DFT results

## KAg₂PTe₄ [I-42m]
optPBE-vdW results
formation energy per atom: -0.19 eV per atom

## Fe₂NiPb [F-43m]
r2SCAN-L results
cell volume per atom: 14.4 A^3/atom

## K₂LiAgThO₄ [Cm]
MACE-MPA-0 (machine-learned potential) results
formation energy per atom: -2.11 eV per atom

## SrCa₂AgN [P4/mmm]
PET-OMAD-S (machine-learned potential) results
remark: without LO-TO splitting
highest optical phonon frequency at Γ: 284 cm⁻¹